Relaxed structures from a DFT study of the reaction Ti(N(CH3)2)2Cl2* → Ti(N(CH3)2)2Cl* + Cl* on Si-terminated C54-TiSi2(111) precovered with 5.1 I per nm²

They can include metastable forms and reference structures, such as a clean host or a free molecule. Learned potentials proposed many of the starting structures, and made any amorphous part.

A slab (I7Si48Ti24), relaxed in rev-vdW-DF2 with the first 30 atoms held:
79
Lattice="11.8869 0 0 -3.2621 11.4608 0 0 0 27.5" pbc="T T F"
Si 0.07 2.651 6
Si 6.014 2.651 6
Si 2.945 6.471 6
Si 8.889 6.471 6
Si -0.123 10.292 6
Si 5.82 10.292 6
Si 3.042 1.896 6.934
Si 8.986 1.896 6.934
Si -0.026 5.716 6.934
Si 5.917 5.716 6.934
Si 2.849 9.536 6.934
Si 8.792 9.536 6.934
Ti 5.072 0.384 7.256
Ti 11.016 0.384 7.256
Ti 2.004 4.204 7.256
Ti 7.947 4.204 7.256
Ti -1.065 8.024 7.256
Ti 4.879 8.024 7.256
Ti -0.968 3.448 8.19
Ti 4.975 3.448 8.19
Ti 1.907 7.269 8.19
Ti 7.85 7.269 8.19
Ti -1.162 11.089 8.19
Ti 4.782 11.089 8.19
Si 1.062 1.936 8.512
Si 7.005 1.936 8.512
Si 3.937 5.757 8.512
Si 9.88 5.757 8.512
Si 0.868 9.577 8.512
Si 6.812 9.577 8.512
Si 3.973 1.236 9.441
Si 9.907 1.219 9.437
Si 0.912 5.044 9.441
Si 6.837 5.038 9.428
Si 3.763 8.859 9.443
Si -2.166 8.858 9.454
Si 2.906 3.474 9.743
Si 8.836 3.464 9.732
Si -0.153 7.289 9.719
Si 5.755 7.29 9.72
Si 2.702 11.118 9.71
Si 8.652 11.114 9.735
Si -0.046 2.697 10.492
Si 5.907 2.694 10.549
Si 8.78 6.523 10.495
Si -0.25 10.323 10.501
Si 5.722 10.341 10.486
Si 2.855 6.501 10.625
Ti 1.996 1.167 11.132
Ti 7.956 1.156 11.123
Ti -1.087 4.98 11.098
Ti 4.892 4.97 11.085
Ti 1.775 8.795 11.122
Ti 7.738 8.796 11.112
Ti -1.203 8.075 11.936
Ti 4.951 0.422 11.96
Ti 10.928 0.427 11.971
Ti 7.859 4.176 12.005
Ti 1.947 4.321 12.003
Ti 4.753 7.996 11.993
Si 0.749 6.531 12.143
Si 3.89 2.756 12.202
Si 3.623 10.324 12.157
Si 9.846 2.704 12.327
Si 6.761 6.492 12.269
Si -2.344 10.32 12.335
Si 0.302 2.544 12.838
Si 9.093 6.289 12.845
Si -0.006 10.247 12.844
Si 5.894 10.266 12.823
Si 6.153 2.533 12.957
Si 2.794 6.903 13.218
I 5.941 7.373 14.697
I 5.83 0.477 14.83
I 8.88 3.507 14.793
I -1.545 7.409 14.845
I 8.495 11.156 14.771
I 1.518 3.69 14.883
I 2.214 7.612 15.618
